At the DFT (PBEsol) level, MgGaAlSe2Te2 (space group P1) shows a calculated bandgap energy of 1.69 eV.

According to DFT (PBEsol), Zn5Se3STe (space group Cm) (+2% biaxial strain in the (001) plane) (remark: without LO-TO splitting) has a highest Γ-point phonon frequency of 299 1/cm.

According to HSE06 hybrid DFT, CaRu2BGe2 (space group P4/mmm) has a DOS near EF (about ±0.2 eV) of 0.262 states/eV per atom.

According to DFT (PBEsol), LaTlS2 (space group R3m) has an elastic stiffness c13 of 28.05 GPa, an elastic stiffness c33 of 55.77 GPa, an elastic stiffness c44 of 14.98 GPa, a Poisson's ratio from the Hill-averaged bulk and shear moduli of 0.318, a longitudinal acoustic velocity (polycrystalline average) of 3.298 km s⁻¹ and a vt (polycrystal) of 1.704 km s⁻¹.

According to r2SCAN meta-GGA, stannite Cu2CdSiTe4 (+1% equibiaxial strain in (110)) has an elastic strain energy of 1.714 meV per atom and an avg. in-plane stress (+ = tension) of 0.973 GPa.

According to DFT (PBEsol), K2TeBr4I2 (space group I4/m) has an atomic volume of 35.6 Å^3/atom.

At the optB86b-vdW level, IrRh2Al3 (space group Cmmm) shows a DOS near EF (about ±0.2 eV) of 0.346 states/eV per atom.

According to r2SCAN meta-GGA, SrAu4ZnIn (space group I-4m2) has a formation energy per atom of -0.49 eV per atom.

At the DFT-LDA level, Ti2Se (space group P63/mmc) shows a formation energy per atom of -0.80 eV per atom.

At the r²SCAN+D3(BJ) level, BeS (space group P-3m1) (remark: doubtful: two programs disagree under rev-vdW-DF2) shows a c-axis lattice thermal conductivity at 300 K of 3.740 W/m-K.

At the PBEsol+SOC level, Gd3ScN (space group Pm-3m) shows a total magnetic moment per atom of 4.42 μB/atom.

At the DFT-LDA level, Ag2Cu3In (space group P-62m) shows a formation energy per atom of 0.08 eV per atom.

At the DFT (PBEsol) level, zircon-type GdVO4 shows a highest spin moment of any atom of 6.876 Bohr magnetons.

According to DFT (PBEsol), In2AlNSb2 (space group P3m1) has a formation energy per atom of 0.08 eV per atom.

At the r²SCAN+SOC level, MgPt2Si2 (space group C2/m) shows a formation energy per atom of -0.71 eV per atom.

At the DFT (PBEsol) level, Ta2NbWRu2 (space group Cmmm) (pressurized to 15 GPa) shows a DOS near EF (about ±0.2 eV) of 0.658 states/eV per atom.

According to r2SCAN meta-GGA, ReFeCo (space group P3m1) (remark: doubtful) has a lowest ω_opt(Γ) (< 0 if imaginary) of 70.06 1/cm.

According to PBE0, Ag2GeO3 (space group Cc) has a calculated bandgap energy of 2.58 eV. In the lab, Ag2GeO3 (phase not stated) shows a band gap of 1.8 eV.

According to DFT (PBEsol), SrHgSn (space group P63mc) (remark: without LO-TO splitting) has a highest Γ-point phonon frequency of 139 1/cm.

According to DFT (PBEsol), Ti4CuZn (space group P4/mmm) has a lowest ω_opt(Γ) (< 0 if imaginary) of 114.7 1/cm.

At the DFT (PBEsol) level, AuNiSn (space group P4/nmm) shows a DOS near EF (about ±0.2 eV) of 0.609 states/eV per atom, a G_VRH of 25.68 GPa, an E_VRH of 72.24 GPa, an elastic stiffness c11 of 157.9 GPa, an elastic stiffness c12 of 104.2 GPa and an elastic stiffness c13 of 106.8 GPa.

At the DFT (PBEsol) level, CuHfAs2 (space group R-3m) shows a lowest ω_opt(Γ) (< 0 if imaginary) of 27.80 1/cm.

According to HSE06 hybrid DFT, PdSb2 (space group Fm-3m) has a DOS near EF (about ±0.2 eV) of 0.259 states/eV per atom and a ⟨vF⟩ of 7.729 10⁵ m/s.

According to MACE-MPA-0 (machine-learned potential), Ba2PbSrO4 (space group Cmmm) has a G_VRH of 38.71 GPa, an E_VRH of 98.98 GPa, a max. Γ phonon freq. (computed cell) of 390.2 1/cm, a Poisson's ratio from the Hill-averaged bulk and shear moduli of 0.279, a longitudinal acoustic velocity (polycrystalline average) of 4.381 km s⁻¹ and a vt (polycrystal) of 2.428 km s⁻¹.